According to PET-OMat-S (machine-learned potential), V5Mo2 (C2/m, no. 12) (remark: without LO-TO splitting) has a highest optical phonon frequency at Γ of 264 cm⁻¹.

According to DFT (PBEsol), In2ZrF6 (C2/m) (remark: doubtful: it relaxed to a cell whose proportions differ from the given one's by over 8%) has a transverse acoustic velocity v_T in polycrystalline form of 1.323 km s⁻¹ and a Debye temperature from elastic constants of 164.4 K.

According to MACE-MPA-0+D3(BJ) (machine-learned potential), Sb substituting for P in Ga4Al2PAs5 (R3) (1 in 4) has a substitution energy of 0.82 eV.

According to r2SCAN meta-GGA, a neutral silicon vacancy (site 3 of 5) in GeSi2 (P-4m2, no. 115) (48-atom cell) has an average outward movement of the atoms coordinating the defect site of -0.116 Å and a displacement d_max of the most displaced host atom of 0.220 Å.

According to HISS, a neutral tellurium vacancy (site 1 of 2) in ordered GeS0.25Se0.25Te0.5 (R3m, no. 160) (32-atom cell) has a calculated largest E_g near the Fermi energy of 0.716 eV and a calculated energy separation between the highest filled and lowest empty states of 0.716 eV.

At the r2SCAN+rVV10 level, a neutral Sc-on-Y antisite (site 3 of 3) in Y6ScAlN8 (R-3m) (48-atom cell, from the pure elements) (remark: doubtful: it includes the strain energy of another functional's geometry) shows a formation energy of -0.34 eV.

According to r2SCAN meta-GGA, silver at the magnesium position (14-fold site) in BaMg6Sn2 (P4/mmm, no. 123) (1 in 24) has a mean density of states in a window of roughly ±0.4 eV centred on E_F of 0.306 states/eV per atom.

At the DFT (PBEsol) level, strontium at the rubidium position (site 2 of 2) in Rb2ThSnS4 (P2/m, no. 10) (1 in 8) (remark: doubtful) shows a net spin magnetic moment per cell of 0.333 μB and a maximum local spin moment of 0.037 μB.

According to r2SCAN+SOC, a neutral indium-on-yttrium antisite (8-fold site) in Y3ScIn4 (P4/mmm, no. 123) (32-atom cell, from the pure elements) (remark: doubtful: it includes the strain energy of another functional's geometry) has a formation energy of 1.22 eV.

According to DFT (PBEsol), a (110) film of YZr2Ga (about 8 Å thick (on the ordered crystal's own axes)) has a mean density of states in a window of roughly ±0.2 eV centred on E_F of 1.188 states/eV per atom.

According to r2SCAN meta-GGA, the (100) face of Zr4IrGa (I422, no. 97) (6.6 Å film) has a calculated VBM–CBM gap of 0.00 eV.

At the r2SCAN meta-GGA level, CaCuBN (P4/nmm, no. 129) shows a unit-cell edge length a of 3.514 Å and a unit-cell edge length c of 7.911 Å.

According to MACE-MPA-0 (machine-learned potential), titanium at the vanadium position in A15 V3Sn (1 in 24) has a substitution energy of -0.45 eV.

According to PET-OMAD-S (machine-learned potential), mercury at the indium position in InSbSnS (R3m, no. 160) (1 in 8) has a substitution energy of 0.44 eV.

At the DFT (PBEsol) level, CoNi3 (P-6m2, no. 187) shows a cell volume per atom of 10.4 Å³ per atom.

At the r2SCAN+SOC level, the (001) face of TaIr2 (I41/amd, no. 141) (12.0 Å film) (remark: doubtful: it includes the strain energy of another functional's geometry) shows a γ_surf of 3.27 J/m^2.

According to HSE06 hybrid DFT, the (11-20) face of CaCu2Al (R3m, no. 160) (8.3 Å film) has a calculated VBM–CBM gap of 0.00 eV.

According to DFT (PBEsol), YNp3H8 (Pm-3m) has a Poisson's ratio (Hill) of 0.322, a longitudinal wave speed c_L in a polycrystal of 3.646 km s⁻¹, a transverse acoustic velocity v_T in polycrystalline form of 1.870 km s⁻¹ and a Debye temperature from elastic constants of 276.6 K.

At the DFT (PBEsol) level, the (010) surface of Ca3Pd2Sn3 (C2/m) (11.5 Å film) shows a mean density of states in a window of roughly ±0.2 eV centred on E_F of 0.590 states/eV per atom.

According to r2SCAN meta-GGA, a neutral oxygen vacancy in PbRu2O6 (P-31m, no. 162) (27-atom cell, from the pure elements) has a formation energy of 2.89 eV.

According to HSE06 hybrid DFT, copper at the palladium position in BaPdAg2In4 (R-3m, no. 166) (1 in 4) has a mean density of states in a window of roughly ±0.4 eV centred on E_F of 0.346 states/eV per atom.

According to r2SCAN+SOC, strontium at the barium position in BaMgAu (P-6m2, no. 187) (1 in 8) has a substitution energy of -0.05 eV.

At the r2SCAN meta-GGA level, the (11-20) face of LaRhGa (P63/mmc, no. 194) (6.5 Å film) (remark: doubtful: the cell's symmetry or starting geometry may have kept it from a lower structure) shows an electron work function of 3.42 eV.

At the r2SCAN meta-GGA level, Co substituting for Pt (site 2 of 3) in PtNiAl3 (P3m1) (1 in 12) shows a unit-cell edge length a of 4.100 Å, a unit-cell edge length c of 15.13 Å, a ⟨d_NN⟩ (dopant site, 11-fold coordination) of 2.593 Å and an atomic volume change ΔΩ/Ω_0 of -0.773 %.

At the r2SCAN meta-GGA level, a neutral mercury vacancy in ordered Hg0.2Zn0.8S (I-4, no. 82) (40-atom cell) (remark: doubtful: the moment doesn't fit the electron count, so bands are partly filled on this k-mesh) shows a calculated largest E_g near the Fermi energy of 1.977 eV and a calculated energy separation between the highest filled and lowest empty states of 0.000 eV.

At the DFT (PBEsol) level, a neutral S vacancy (next to 6 Ba) in Ba3SnS4 (Pmm2) (32-atom cell) (remark: doubtful: the moment doesn't fit the electron count, so bands are partly filled on this k-mesh) shows a calculated largest E_g near the Fermi energy of 0.753 eV and a calculated energy separation between the highest filled and lowest empty states of 0.000 eV.

According to r2SCAN meta-GGA, LaCu4In (F-43m, no. 216) has a heat of formation of -0.22 eV per atom.

At the PET-OMAD-S (machine-learned potential) level, a neutral selenium vacancy (site 1 of 3) in ordered Cd0.75Zn0.25Se0.75Te0.25 (Pm, no. 6) (32-atom cell, from the pure elements) shows a formation energy of 2.72 eV.

According to HSE03, the (100) face of gadolinium oxide chloride (GdOCl) (P4/nmm, no. 129) (9.7 Å film) has a calculated VBM–CBM gap of 5.03 eV.

According to HISS, the (100) face of europium hydride bromide (EuHBr) (P4/nmm, no. 129) (10.1 Å film) has a magnetic moment per atom of 2.33 Bohr magnetons per atom.

At the r2SCAN meta-GGA level, phosphorus at the oxygen position in rock-salt zinc monoxide (Fm-3m, no. 225) (1 in 27) shows a substitution energy of 6.08 eV.

According to DFT-LDA, the (100) face of CaMgGe (Pnma, no. 62) (11.1 Å film) (remark: doubtful) has an electron work function of 1.63 eV.